tetragonal Pt3V2 (space group I4/mmm), Ir_Pt (next to 8 Pt and 4 V), 1 of 15 replaced / HSE06 / density of states within about 0.4 eV of the Fermi level: 0.492 states/eV per atom
V4W5 (space group C2/m), (010) surface, 8.6 Å film / r²SCAN+SOC / density of states within about 0.2 eV of the Fermi level: 0.864 states/eV per atom
trigonal Ni9PtMn2 (0001) surface (space group P-3m1), film thickness 18.4 Å / r2SCAN / net moment: 1.2 μB per atom
cubic BeMn3Se4 (space group P-43m) / SevenNet-l3i5 (machine-learned potential) (remark: not the ground state) / volume: 24 Å³ per atom